Simulation summary

crystal  space group  system  functional  result
SrLaAu₂Sb₂  P3̄m1  -  GGA-PBEsol  volume 26.8 Å^3/atom
cubic cadmium(II) sulfide  F4̄3m  +1.5% strain along the [111] axis, no transverse cell relaxation  Stillinger-Weber (force field)  energy difference ΔE with respect to the unstrained lattice 2.119 meV per atom; uniaxial stress σ (positive in tension) 1.807 GPa
AgNiP  F-43m  on the lattice of CuNiP  r²SCAN  electronic density of states near the Fermi level (within about 0.2 eV) 0.493 states/eV per atom; mean carrier speed at the Fermi energy 7.512 10⁵ m/s; largest atomic spin magnetic moment 0.000 μB; directionally averaged bare plasma frequency 7.803 eV; mean ρ0 × λ over crystal directions 6.267 10⁻¹⁶ Ω m²
MgTiIrAl  F4̄3m  -  TASK  calculated VBM–CBM gap 1.28 eV